Computed values

When BaCaAu2 (space group Fm-3m) is calculated with DFT (PBEsol), the DOS within ~0.2 eV of EF is 0.625 states/eV per atom, the average electron speed at the Fermi level is 5.759 10⁵ m/s, the polycrystalline shear modulus in the Voigt-Reuss-Hill approximation is 11.37 GPa, the Young's modulus (Voigt–Reuss–Hill average) is 31.49 GPa, the stiffness matrix element C11 is 69.05 GPa and the stiffness matrix element C12 is 33.58 GPa. When the titanium ruthenium silicide Ti2RuSi2 (space group P4/mbm) is calculated with DFT (PBEsol), the cell volume per atom is 14.3 Å^3/atom. We ran DFT-LDA on a Na(Zn) center in zinc blende ZnTe (1 in 16) and found that its calculated maximum bandgap in the neighbourhood of the Fermi energy is 1.258 eV and its calculated energy separation between the highest filled and lowest empty states is 0.000 eV. In the lab, undoped ZnTe (cubic, F-43m) shows a band gap of 2.28 eV (300 K, direct). We ran HISS on NbPd14Zn intermetallic (space group P4/mmm) (remark: doubtful: the average over energy may be far from the value at the Fermi level itself, and can even change the other way) and found that its DOS within ~0.4 eV of EF is 0.501 states/eV per atom. We ran r2SCAN+D3(BJ)-ATM on In2Al2Te5S (space group Cm) and found that its me* is 0.56 m_0. We ran PET-OMat-S (machine-learned potential) on the (110) surface of Mn2FeGe (space group F-43m) (10.0 Å film) and found that its surface formation energy is 1.94 J m⁻². We ran DFT (PBEsol) on Ru2Rh2Co5 intermetallic (space group Imm2) and found that its DOS within ~0.4 eV of EF is 1.459 states/eV per atom, its spin polarization P close to the Fermi level is -10.42 %, its maximum site-projected spin moment is 1.195 Bohr magnetons and its enthalpy of mixing ΔH_mix from the I4/mmm end members Rh4Co5 and Ru4Co5 is 8.348 meV per atom. We ran DFT-LDA on the lanthanum gold silicide LaAuSi (space group P63/mmc) (remark: doubtful: it includes the strain energy of another functional's geometry) and found that its ΔEf is -0.86 eV per atom. When La3Rh2PtSn3 intermetallic (space group P-62m) is calculated with vdW-DF2 (remark: doubtful: it includes the strain energy of another functional's geometry), the ΔEf is -0.80 eV per atom. When a Te(Cl) center (site 1 of 3) in caesium tetrachloroaluminate (space group Pnma) (1 in 32) is calculated with PBEsol+D3(BJ) (remark: doubtful: it includes the strain energy of another functional's geometry), the substitutional energy is 3.87 eV. We ran optB88-vdW on the (1 1 0) surface plane of Y5PtAu4 intermetallic (space group P4/mmm) (10.0 Å film) and found that its calculated VBM–CBM gap is 0.00 eV. We ran r2SCAN meta-GGA on the (0 1 0) surface plane of cadmium mercury oxide Cd2HgO3 (space group Imm2) (5.4 Å film) and found that its E_vac − E_CBM is 5.00 eV.